DFT results

At the r2SCAN+U level, La$_2$TbTiO$_6$ in No. 47 shows an energy of formation of -3.6 eV per atom. At the r2SCAN+rVV10 level, TbInZrS$_5$ in No. 12 shows an energy of formation of -1.6 eV per atom. According to r2SCAN+rVV10, Au$_2$CmBr$_5$ in No. 141 has an energy of formation of -0.8 eV per atom. At the r²SCAN level, TiMoN$_2$ in No. 194 shows an energy of formation of -1.0 eV per atom. At the r²SCAN level, Nb$_2$MoZn$_6$ in No. 156 shows an energy of formation of -0.2 eV per atom. Experiment gives Fe4N (roaldite, Pm-3m) a formation enthalpy of -11.1 kJ/mol (298.15 K). According to GGA-PBEsol, Fe4N in Cmce has an energy of formation of -0.1 eV per atom. At the r²SCAN level, La$_2$PdSiO$_6$ in No. 107 shows an energy of formation of -2.7 eV per atom. At the r2SCAN+U+rVV10 level, Mn$_2$Sn$_2$O$_5$ in No. 2 shows an energy of formation of -1.8 eV per atom. At the r²SCAN level, NaGa$_3$Si$_2$N$_6$ in No. 157 shows an energy of formation of -0.9 eV per atom. According to r²SCAN, KTiCd$_5$ in No. 2 has an energy of formation of -0.1 eV per atom. At the HSE06+D3 level, Cu$_2$CoSe$_3$ in No. 9 shows an energy of formation of -0.2 eV per atom. According to r²SCAN, TlGeSe$_3$ in No. 2 has an energy of formation of -0.3 eV per atom.